[Ce(C6H6NO6)(H2O)5] in water, distorted capped square antiprismatic, doublet, ligand bound by 1 amine N and 3 carboxyl O; ligand, in any protonation state: nitrilotriacetate | B3LYP-D4/C-PCM with no outer waters | d(O–H) of the most positively charged hydrogen: 0.970 Å | E_ZPE: 651.3 kJ mol⁻¹ | number of atoms coordinated to Ce: 9
monocation [La(H3SiO4)2(H2O)6]⁺ in water solution, square antiprismatic, singlet, ligand bound by 2 O, protonated at O ×6; ligand, in any protonation state: silicate | B3LYP-D4/C-PCM with no outer waters | d(O–H) of the most positively charged hydrogen: 0.970 Å | E_ZPE: 625.7 kJ mol⁻¹ | number of atoms coordinated to La: 8
[TiCl4(OH)(H2O)]2- in aqueous media, doublet state, octahedral geometry | B3LYP-D4/C-PCM with no outer waters | d(O–H) of the most positively charged hydrogen: 0.973 Å | E_ZPE: 106.7 kJ mol⁻¹ | number of atoms coordinated to Ti: 6